Calculated properties

When TiMo4Re2Se8 (space group P-1, No. 2) is calculated with r2SCAN meta-GGA, the ΔEf is -0.64 eV per atom. When Fe2SBr2 (space group C2/m, No. 12) is calculated with r2SCAN meta-GGA, the average volume per atom is 21.4 Å3/atom. When NiTi6N7 (space group C2/m, No. 12) is calculated with r2SCAN meta-GGA, the incompressibility is 286 GPa. When YCu3Ge2 (space group Pmmn) is calculated with r2SCAN meta-GGA, the crystallographic density Dx is 7.40 g cm⁻³, the energy relative to the most stable decomposition products is 46 meV atom⁻¹, the E_coh is 4.34 eV per atom and the N(EF) is 0.33 per eV per atom. We ran r2SCAN meta-GGA on Ti4Mn2InSn (space group P-4m2) and found that its average volume per atom is 17.3 Å3/atom. We ran r²SCAN+rVV10 on BeAl2Sn2N4 (space group P21/m, No. 11) and found that its net spin moment is 0.00 Bohr magnetons per atom. When W3SiN6 (space group P-3m1, No. 164) is calculated with r2SCAN meta-GGA, the ΔEf is -0.57 eV per atom. When NiCuSi2 (space group P-3m1, No. 164) is calculated with r2SCAN meta-GGA, the average volume per atom is 12.2 Å3/atom. We ran r²SCAN+DMFT at 600 K with a fixed double counting on zinc-blende FeN (double counting: fixed, bands: r2scan, kelvin: 600) and found that its magnetic-ion character at the poorer band edge in DMFT, set to 0 if gapless or if a wide band determines the gap is 0.00 %. When CaSc2Si2 (space group P42/mnm, No. 136) is calculated with r2SCAN meta-GGA, the ΔEf is -0.61 eV per atom. When Gd2S3-type Y2O3 (space group Pnma, No. 62) is calculated with r2SCAN meta-GGA, the net spin moment is 0.00 Bohr magnetons per atom. When La2SiN2S2 (space group P-1, No. 2) is calculated with r²SCAN+rVV10, the crystallographic density Dx is 4.78 g cm⁻³, the energy relative to the most stable decomposition products is 180 meV atom⁻¹ and the E_coh is 6.02 eV per atom.